DFT results

crystal  space group  system  functional  remark  result
chi-WCo₃  -  -  DFT (LDA)  -  DOS near EF (about ±0.4 eV) 0.903 states/eV per atom; spin polarisation near the Fermi level -4.32 %; largest local magnetic moment (spin contribution) 0.273 Bohr magnetons
Nb₂RuB₂  P4/mnc  -  BEEF-vdW  -  DOS near EF (about ±0.4 eV) 0.573 states/eV per atom
MnGaGe  P4/nmm  In substituting for Ga, 1 in 8  DFT-PBEsol  -  DOS near EF (about ±0.4 eV) 0.587 states/eV per atom; spin polarisation near the Fermi level -38.20 %; total magnetization of the cell 13.55 Bohr magnetons; largest local magnetic moment (spin contribution) 1.894 Bohr magnetons
ZrTiGe  Ima2  -  DFT-PBEsol  -  DOS near EF (about ±0.4 eV) 0.683 states/eV per atom; Zr₂Ge–Ti₂Ge mixing energy (I4/mcm endmembers as reference) 40.99 meV/atom
Lu2Hf4C3N3  P2/m  -  rMS-RPBEl  -  DOS near EF (about ±0.4 eV) 0.154 states/eV per atom
HfWSi  Pnma  As incorporated on the Si sublattice, 1 in 8  DFT-r2SCAN  -  DOS near EF (about ±0.4 eV) 0.403 states/eV per atom
SrLaGa₂  P1̄  -  DFT-PBEsol  -  DOS near EF (about ±0.4 eV) 0.834 states/eV per atom
InAl2PSb2  P3m1  neutral Al-on-P antisite, 54-atom cell  DFT-PBEsol  -  DOS near EF (about ±0.4 eV) 0.125 states/eV per atom
Ge₂Te₃  -  two-dimensional crystal  MS-PBEl  -  DOS near EF (about ±0.4 eV) 0.450 states/eV per atom
Ta₄W₃Mo₄  C2/m  neutral W-site vacancy (next to 3 Mo, 3 Ta and 2 W), 44-atom cell  SG4  -  DOS near EF (about ±0.4 eV) 0.639 states/eV per atom
Ir₂Co  C2/m  Mn incorporated on the Co sublattice, 25% Mn  DFT (LDA)  -  DOS near EF (about ±0.4 eV) 1.286 states/eV per atom; spin polarisation near the Fermi level 6.31 %; total magnetization of the cell 4.5 Bohr magnetons; largest local magnetic moment (spin contribution) 1.556 Bohr magnetons
IrRh₂Ni₅  I4/mmm  neutral Ir antisite on the Ni site (next to 2 Ir, 6 Ni and 4 Rh), 32-atom cell  DFT-PBEsol  -  DOS near EF (about ±0.4 eV) 1.616 states/eV per atom; spin polarisation near the Fermi level -15.61 %; total magnetization of the cell 10.99 Bohr magnetons; largest local magnetic moment (spin contribution) 0.703 Bohr magnetons
Ga₄NAs₃  Amm2  -  SG4  -  DOS near EF (about ±0.4 eV) 0.142 states/eV per atom
hafnium triselenide  P2₁/m  Ce incorporated on the Hf sublattice, 1 in 8  rVV10  doubtful: the average over energy may be far from the value at the Fermi level itself, and can even change the other way  DOS near EF (about ±0.4 eV) 0.223 states/eV per atom
AgCu₂Zn₃  P4/mmm  neutral Ag antisite on the Zn site (14-fold site), 24-atom cell  DFT (LDA)  doubtful  DOS near EF (about ±0.4 eV) 0.246 states/eV per atom
ScZnSn  Pnma  neutral Zn-site vacancy, 24-atom cell  DFT-r2SCAN  -  DOS near EF (about ±0.4 eV) 0.494 states/eV per atom
Ta₂W₃C₅  Cm  -  DFT-r2SCAN  -  DOS near EF (about ±0.4 eV) 0.482 states/eV per atom
HfWTi2O8  P-4m2  -  r2SCAN+SOC  -  DOS near EF (about ±0.4 eV) 0.234 states/eV per atom
Ca₂Pt₄CuGe₃  P4̄m2  neutral Pt-site vacancy (site 2 of 3), 30-atom cell  DFT-HSE06  -  DOS near EF (about ±0.4 eV) 0.352 states/eV per atom
MnAl12  Im-3  Sb substituting for Mn, 1 in 4  DFT-PBEsol  -  DOS near EF (about ±0.4 eV) 0.398 states/eV per atom
Ti₇TaC₄  R3m  neutral Ti-site vacancy (site 3 of 3), 24-atom cell  DFT-PBEsol  -  DOS near EF (about ±0.4 eV) 0.612 states/eV per atom
triniobium octabromide  -  W incorporated on the Nb sublattice in a sheet, 1 in 9  DFT-r2SCAN  doubtful: the average over energy may be far from the value at the Fermi level itself, and can even change the other way  DOS near EF (about ±0.4 eV) 0.217 states/eV per atom
Nb2RhCo  P4/mmm  neutral Co vacancy, 32-atom cell  DFT-PBEsol  -  DOS near EF (about ±0.4 eV) 1.020 states/eV per atom
Au₄AgZn₂Al  R3̄m  neutral Au-site vacancy (8-fold site), 32-atom cell  AM05  -  DOS near EF (about ±0.4 eV) 0.275 states/eV per atom